* tetragonal Zr₂SnGeO₈ [I4̄2m]: PBEsol E_form -2.62 eV per atom
* monoclinic Au₂P₃ (gold phosphide) [C2/m], phosphorus-site arsenic (As_P) (3-fold site), 16.7% As: optB88-vdW calculated electronic gap between occupied and empty levels 0.000 eV
* (111) antifluorite K₂Se surface [Fm3̄m], 8.6 Å film: LDA VBM depth below vacuum 3.61 eV
* InGaSeTe [R3m], sheet, 2 layers: HSE06@PBE (remark: doubtful) E_vac − E_CBM 4.29 eV
* monoclinic KTl₂Bi₃S₆ (potassium thallium bismuth sulfide) [C2/m]: LAK orientationally averaged effective hole mass (harmonic average) 0.576 m₀
* orthorhombic Pb₅SSe₄ [Immm], selenium-site phosphorus (P_Se) (site 1 of 2), 25% P: rev-vdW-DF2 calculated electronic gap between occupied and empty levels 0.000 eV
* orthorhombic Ta₂NbAlCN₃ [Pmm2]: MACE-MPA-0 (machine-learned potential) (remark: doubtful: the cell and its end members may not have kept one structure) enthalpy of mixing ΔH_mix from the Pmm2 end members Nb₃AlCN₃ and Ta₃AlCN₃ 0.978 meV/atom
* monoclinic Hf₂ZrTiN₄ (hafnium zirconium titanium nitride) [C2/m], (010) surface plane, 7.9 Å film: PBEsol vacuum work function 3.31 eV
* monoclinic NbWTi₂O₈ (niobium tungsten titanium oxide) [Pm], neutral vacant oxygen site (Va_O) (site 3 of 8), 24-atom cell, from the pure elements: PBEsol (remark: doubtful: it includes the strain energy of another functional's geometry) formation energy 6.07 eV
* Ir2Al9 [P21/c], (001) surface, 13.1 Å film: RPBE (remark: doubtful: it includes the strain energy of another functional's geometry) surface energy σ 1.55 J/m2
* monoclinic Ga₃AlN₄ (gallium aluminum nitride) [Cm], (010) surface plane, 8.0 Å film: PBE E_vac − E_CBM 3.93 eV
* tetragonal Ga₂AlN₃ (gallium aluminum nitride) [I4̄m2], neutral vacant gallium site (Va_Ga), 30-atom cell, from the pure elements: SevenNet-0+D3(BJ) (machine-learned potential) formation energy 7.97 eV
* skippenite (Bi₂Se₂Te), two-dimensional structure, 1 layer: PBE+D3(BJ) energy of cleavage 0.42 J/m2
* (0001) dhcp Co surface [P6₃/mmc], 14.1 Å film: MACE-MPA-0 (machine-learned potential) surface energy σ 2.24 J/m2 [experimental value: Co (Fm-3m): mean surface energy 2.282 J/m² (high temperature, near melting point)]
* ScIn2GaO6 [R3]: PBEsol length of lattice vector a 5.335 Å, unit-cell edge length c 14.23 Å
* (010) monoclinic Ge₄SSeTe₂ surface [Cm], 8.0 Å film: PBEsol mean nearest-neighbour distance 2.569 Å, extent of the slab's atomic coordinates along the surface normal 6.432 Å, shortest interatomic distance 2.372 Å